the study of a defect (r2SCAN, along one configuration coordinate) gives a nitrogen substitutional on oxygen in monoclinic Sr$_{5}$Ga$_{6}$O$_{14}$ (P2$_{1}$/c, #14) a defect's Huang-Rhys factor of 23.8 and a room-temperature width of the acceptor's emission band of 0.63 eV.

the study of a defect (r2SCAN, along one configuration coordinate) predicts that a phosphorus substitutional on sulfur in orthorhombic MgCdBe$_{2}$S$_{4}$ (P222$_{1}$, #17) has a defect's Huang-Rhys factor of 9.0 and a room-temperature width of the acceptor's emission band of 0.38 eV.

the study of a defect (r2SCAN, along one configuration coordinate) predicts that Te on I's site in KSr4P2I3 (Immm) has a defect's Huang-Rhys factor of 21.2.

the study of a defect (r2SCAN+rVV10, along one configuration coordinate) predicts that a nitrogen substitutional on oxygen in rhombohedral TiGeO$_{3}$ (R$\bar{3}$, #148) has a defect's Huang-Rhys factor of 11.0 and a room-temperature width of the acceptor's emission band of 0.54 eV.

the study of a defect (r2SCAN+rVV10, along one configuration coordinate) gives P on Cr's site in CrO3 (Ama2) a defect's Huang-Rhys factor of 9.6.

the study of a defect (r2SCAN, along one configuration coordinate) gives a sodium substitutional on calcium in orthorhombic Ca$_{3}$Sn$_{2}$O$_{7}$ (Cmc2$_{1}$, #36) a defect's Huang-Rhys factor of 22.5 and a room-temperature width of the acceptor's emission band of 0.66 eV.

the study of a defect (r2SCAN+rVV10, along one configuration coordinate) gives a boron substitutional on carbon in monoclinic C$_{2}$F$_{4}$ (P2$_{1}$/c, #14) a defect's Huang-Rhys factor of 3.6 and a room-temperature width of the acceptor's emission band of 0.83 eV.

the study of a defect (r2SCAN, along one configuration coordinate) predicts that a phosphorus substitutional on sulfur in triclinic Li$_{5}$Ba$_{6}$Cu$_{5}$MgGe$_{4}$Si$_{2}$S$_{24}$ (P1, #1) has a defect's Huang-Rhys factor of 5.4.

the study of a defect (r2SCAN, along one configuration coordinate) predicts that a lithium substitutional on zinc in orthorhombic RbLaZnTe$_{3}$ (Cmcm, #63) has a defect's Huang-Rhys factor of 41.3.

the study of a defect (r2SCAN, along one configuration coordinate) gives N on O's site in RbGaO2 (Pbca) a defect's Huang-Rhys factor of 16.4.

the study of a defect (r2SCAN+rVV10, along one configuration coordinate) gives a carbon substitutional on nitrogen in monoclinic HfZrN$_{2}$IBr (P2$_{1}$/m, #11) a defect's Huang-Rhys factor of 9.7 and a room-temperature width of the acceptor's emission band of 0.43 eV.

the study of a defect (r2SCAN, along one configuration coordinate) gives P on S's site in Li5Ba6Cu5CdGe4Si2S24 (P1) a defect's Huang-Rhys factor of 6.5.